NaInTe2 (I4/mcm), (101) surface, 10.8 Å film by PET-OMat-S (machine-learned potential) → surface energy 0.31 J/m2
Cd3Zn2S3Se2 (R3m), (11-20) surface, 6.1 Å film by r2SCAN+D3(BJ) (remark: doubtful: it includes the strain energy of another functional's geometry) → surface energy 0.55 J/m2
Sn2CuAu (No. 164), (10-10)-oriented surface, slab thickness = 3.7 Å by PET-OMat-S (machine-learned potential) → surface energy 0.55 J/m2
S-Al2CuMg, (0 0 1)-oriented surface, slab thickness = 7.0 Å by PET-OMat-S (machine-learned potential) → surface energy 1.36 J/m2